First-principles data

SnInPt2Ba2Ge4 (space group P4mm, No. 99) / DFT (PBEsol) / calculated band gap 0.0 eV
Hf3Ge2 (space group P4/mbm, No. 127), Ta on the Hf site (Ta_Hf) (6-fold site), 16.7% Ta substitution / r2SCAN meta-GGA / lattice constant a 7.084 Å / lattice constant c 3.642 Å / mean distance from the doped site to its 6 nearest neighbours 2.751 Å / change in volume per atom -2.534 %
KSnF3 (potassium trifluorostannate(II)) (space group R-3, No. 148), O on the F site (O_F), 16.7% O substitution / r2SCAN meta-GGA / net spin moment of the cell 1 μB / largest spin moment on one atom 0.176 μB
Nb7BaO9 (space group P4/mmm, No. 123), Bi on the Nb site (Bi_Nb) (site 3 of 3), substitution level 1/14 / PET-MAD-S 1.6 (machine-learned potential) / substitution energy 4.9 eV
GaSrN (space group P4/nmm, No. 129) / PET-OMAD-S (machine-learned potential) / formation energy -0.7 eV per atom
(11-20) MoGeO2 surface (space group R-3m, No. 166), d_slab = 4.2 Å / DFT (PBEsol) / work function 3.8 eV
NbTa6 (space group C2/m, No. 12) / r2SCAN meta-GGA / volume 18 Å³ per atom
wurtzite BP (space group P63mc), (10-10) surface, 11.0 Å film / DFT-LDA (remark: doubtful: it includes the strain energy of another functional's geometry) / surface energy 1.8 J/m²
MoWNb2Se8 (space group P1, No. 1), neutral vacancy on the Se sublattice (V_Se) (site 5 of 8), 24-atom supercell, referenced to the pure elements / HSE06 hybrid DFT (remark: doubtful: it includes the strain energy of another functional's geometry) / formation energy 2.5 eV
(100) Zn2HgMg2Te5 surface (space group Imm2, No. 44), d_slab = 8.9 Å / HSE06 hybrid DFT / ionization energy 5.9 eV
Sn2Pb2S3Se (space group Pm, No. 6) / HSE06 hybrid DFT / calculated gap between filled and empty levels 0.180 eV
AgPtZr4 (space group P4/mmm, No. 123), Cu on the Pt site (Cu_Pt), substitution level 1/4 / HISS / density of states within about 0.4 eV of the Fermi level 0.487 states/eV per atom
RhRuTe4 (space group P21/c, No. 14) / r2SCAN+SOC / density of states within about 0.4 eV of the Fermi level 0.523 states/eV per atom
Al2AgLiSe4 (space group I-4, No. 82), neutral vacancy on the Al sublattice (V_Al) (site 2 of 2), 32 atoms per supercell / r2SCAN meta-GGA / mean outward shift of the defect site's first shell of neighbours 0.014 Å / largest shift of a host atom 0.166 Å
HgCd6Te7 (space group R3m, No. 160) / r2SCAN meta-GGA / lattice constant a 4.640 Å / lattice constant c 79.49 Å
Bi4Au3AgSr4 (space group P-43m, No. 215) / BLYP / calculated band gap 0.0 eV
(010) Au4HfSc surface (space group C2/m, No. 12), d_slab = 5.3 Å / r2SCAN meta-GGA / density of states within about 0.2 eV of the Fermi level 0.712 states/eV per atom
Ga7P2As3Sb2 (space group P1, No. 1) / r2SCAN meta-GGA / lattice constant a 4.055 Å / lattice constant b 5.731 Å / lattice constant c 14.64 Å
ZnCuMg6 (space group I4/mmm, No. 139) / DFT (PBEsol) / formation energy 0.0 eV per atom
HgZnTe2 (space group I-42d) / DFT (PBEsol) / formation energy -0.3 eV per atom
Ni3Cu4Mo (space group Pmm2, No. 25) / r2SCAN+rVV10 / formation energy 0.2 eV per atom
Ga5InP3Sb3 (space group P1, No. 1), neutral In interstitial (In_i), 24 atoms per supercell / mBEEF / calculated widest gap near the Fermi level 0.338 eV / calculated gap between filled and empty levels 0.000 eV
Sr2CdBiSb (space group Cmc21) / HSE06 hybrid DFT / energy of mixing from Sr2CdSb2 and Sr2CdBi2 in the Cmc21 structure 0.815 meV/atom
NbVF6 (space group Fm-3m), neutral Nb vacancy, 32-atom cell, from the pure elements / DFT-LDA (remark: not the ground state; doubtful: it includes the strain energy of another functional's geometry) / formation energy 3.0 eV